First-principles data

The reaction MoCl5 → MoCl4* + Cl* at a full inhibitor layer of diethyl disulfide (bound by Et2S2 → 2 C2H5S*; 2.6 per nm²) on bare Mo(110) (1.54 nm² cell) was studied in optB88-vdW//r2SCAN+rVV10 (remark: not checked against measurements; the inhibitors move aside, over an unknown barrier), where its adsorbed-product state energy with respect to the isolated reactants equals -4.37 eV.
the reaction cyclo[C(C(C)(CH2))CHCC(C)CHCH]* → CH2C(C)C(CHC)CHCHCC* on Ru(10-11) was studied in RPBE//rev-vdW-DF2 (remark: not checked against measurements), where its reaction energy E_rxn, non-interacting separate adsorbates equals -0.50 eV.